Simulation summary

Q: What does DFT (r2SCAN) give for Ge1 Ni3 S2 Se2 [C2] (remark: may be too low, without LO-TO splitting)?
A: The largest phonon frequency in the Brillouin zone is 354 cm^-1.

Task: estimate the r2SCAN+rVV10 result for Cu1 H2 O6 Se2 [P21/c].
Answer: one-dimensional r.m.s. amplitude of vibration of copper atoms at 0 K 0.045 Å, one-dimensional r.m.s. amplitude of vibration of hydrogen atoms at 0 K 0.130 Å, one-dimensional r.m.s. amplitude of vibration of selenium atoms at 0 K 0.043 Å and one-dimensional r.m.s. amplitude of vibration of oxygen atoms at 0 K 0.066 Å

Q: What does DFT (r2SCAN) give for Ge2 O7 Ta2 [Cmc21] (remark: has imaginary modes; without LO-TO splitting)?
A: The highest optical phonon frequency at Γ is 908 cm^-1.

Task: estimate the hybrid DFT (HSE06) result for Sr6MnN5 [P63/mcm].
Answer: ε_inf 5.71, refraction index 2.39, refractive index anisotropy (Δn) 0.258, reflectivity below the band gap 0.168 and electronic polarizability volume 36.1 Å³ per formula unit

Task: estimate the DFT (r2SCAN) result for SrLaCuGaO5 [Cm] (at 300 K).
Answer: lattice thermal conductivity along the a axis within a single 100 nm grain 2.2 W m⁻¹ K⁻¹, b-axis κ_ph within one 100 nm crystallite 1.6 W m⁻¹ K⁻¹ and lattice thermal conductivity along the c axis within a single 100 nm grain 2.4 W m⁻¹ K⁻¹

Task: estimate the DFT (r2SCAN) result for Pd1 Sn4 [Ccce] (temperature: 300 K).
Answer: median speed of the phonons responsible for heat conduction along the hardest heat-flow direction 1.3 km s⁻¹ and median τ of heat-carrying phonons along the direction of lowest κ 25 ps

Q: What does DFT (r2SCAN) give for CaSnS3 [R-3]?
A: The average on-site force constant of Ca is 82 N/m, the average on-site force constant of Sn is 165 N/m and the average on-site force constant of S is 111 N/m.

Task: estimate the DFT (r2SCAN) result for MoO2-type TcO2.
Answer: specific isochoric heat capacity c_v at T = 298 K 0.415 J/(g K)

Task: estimate the HSE06+SOC result for electron carriers in Mg3 O6 W1 [R-3].
Answer: maximum power factor divided by relaxation time at 300 K 15 ×10¹⁰ W/(m K² s), maximum power factor divided by relaxation time at 600 K 17 ×10¹⁰ W/(m K² s) and maximum power factor divided by relaxation time at 900 K 15 ×10¹⁰ W/(m K² s)

Task: estimate the r2SCAN+rVV10 result for AlIrBr6 [C2] (at 300 K).
Answer: median group velocity of heat-carrying phonons along the direction of highest thermal conductivity 1.6 km s⁻¹ and median τ_ph (heat carriers, highest-κ direction) 21 ps

Q: What does DFT (r2SCAN) give for Bi1 O8 W1 Y2 [Cmmm] (remark: has imaginary modes; may be too low, without LO-TO splitting)?
A: The largest phonon frequency in the Brillouin zone is 823 cm^-1.

Task: estimate the DFT (r2SCAN) result for Tl2Cu2NpS4 [C2/m] (at 300 K).
Answer: cubic force at classical thermal amplitudes (% of harmonic) 23, percentage of the inverse lifetime of heat-carrying phonons due to four-phonon collisions 26 and 100 × κ_C/(κ_P + κ_C) 19